DFT results

| Compound | Symmetry | System | Theory | Remark | Result |
|---|---|---|---|---|---|
| F⁻ formation from gas-phase NiFCl⁻ by neutral loss of NiCl | - | - | ωB97M-V//ωB97X-D3(BJ) | not checked against measurements; an electronic state is unsure | fragmentation energy at 0 K 3.87 eV |
| LiMg2Tl | Fm-3m, no. 225 | - | PBEsol + Boltzmann transport with electron-phonon scattering | the same calculation in r2SCAN missed its lab check on Hall coefficients for a constant mean free path; the lattice has imaginary phonons at 295 K in one or more functionals | low-field ordinary Hall constant at 295 K (positive if hole-like) 4.73 ×10⁻¹⁰ m³/C; Hall mobility limited by electron-phonon scattering at T = 295 K 15 cm²/Vs |
| amorphous InGaZnO4 | - | O atom (bonded to 1 In, 1 Ga and 2 Zn; 3.24 Å from the defect) at an O vacancy (charge 0; the missing O was bonded to 1 In, 1 Ga and 2 Zn; nearest metals Ga at 1.7 Å, Zn at 1.8 Å, Zn at 2.3 Å, In at 2.4 Å and Zn at 3.2 Å) | r2SCAN meta-GGA | not checked against measurements; a learned potential made the glass; with the core hole its sign may differ | initial-state ΔBE(O 1s) vs. the O mean in the defect-free film 0.33 eV; initial-state O 1s core-level binding energy shift relative to the same atom in the defect-free structure -0.34 eV |
| gas-phase dissociative electron attachment e⁻ + MoCl5(NHtBu) → MoCl5 + NHtBu⁻ | - | - | PBE0-D3(BJ)//ωB97X-D3(BJ) | not checked against measurements; the neutral has a lower form | thermochemical reaction threshold ΔE(0 K) 0.75 eV |